Calculated properties

DFT (PBEsol) gives a neutral V$_{As}$ center (site 5 of 5) in In$_5$AlAs$_5$Sb in P3m1, No. 156 (36-atom host supercell, chemical potentials taken from the elemental phases) (remark: doubtful) a formation enthalpy of 2.45 eV.
DFT (PBEsol) gives an ultrathin sheet of In$_2$GaTeSe$_2$ a calculated largest spacing between adjacent energy levels near the Fermi level of 1.376 eV and a calculated HOMO-LUMO gap of 1.376 eV.